Simulation summary

formula, symmetry, case, theory, remark, result
2H-MoS2, P63/mmc, "Se on S's site next to a vacancy of S, 2H polytype, at the measured lattice, charge 0", DFT (r2SCAN), "such values missed their lab check, which had only other elements", initial-state S 2p binding-energy shift from the perfect crystal (mean over 2 atoms 5.2 Å from the defect's centre) 0.07 eV; initial-state S 2p binding-energy shift from the perfect crystal (one atom 5.7 Å from the defect's centre) 0.07 eV
zinc-blende ZnS, F-43m, "Ag on Zn's site next to interstitial H, charge 0", DFT (r2SCAN), "such values missed their lab check, which had only other elements", initial-state S 2p binding-energy shift from the perfect crystal (one atom 2.4 Å from the defect's centre) 0.86 eV; initial-state S 2p binding-energy shift from the perfect crystal (mean over 3 atoms 2.7 Å from the defect's centre) -0.30 eV; initial-state Zn 2p binding-energy shift from the perfect crystal (mean over 3 atoms 3.7 Å from the defect's centre) 0.21 eV; initial-state Zn 2p binding-energy shift from the perfect crystal (one atom 3.9 Å from the defect's centre) -0.08 eV; initial-state Zn 2p binding-energy shift from the perfect crystal (mean over 3 atoms 4.1 Å from the defect's centre) -0.09 eV; initial-state S 2p binding-energy shift from the perfect crystal (mean over 3 atoms 4.7 Å from the defect's centre) -0.03 eV